Task: estimate the r2SCAN+U result for CsSrNpBr6 (#163).
Answer: other spins edge below the valence band top 1.60 eV and other spins edge above the conduction band bottom 0.85 eV